Computed values

At the vdW-DF2 level, MeOH adsorbed on bare Re(0001) (coverage 0.95 per nm², intact) shows a shortest bond length between an O atom of the adsorbate and an Re atom of the surface of 2.44 Å.